Computed values

Compound & System & Functional & ε(+/0) − E$_{v}$ [eV] & E$_{c}$ − ε(+/0) [eV] \\
\hline
monoclinic hafnia & Sr substituting for Hf, μ$_{tot}$(q = +1) = 1 μB, μ$_{tot}$(q = 0) = 0 μB, q = 0 in a metastable atomic configuration & HSE06 & 0.66 & 5.06 \\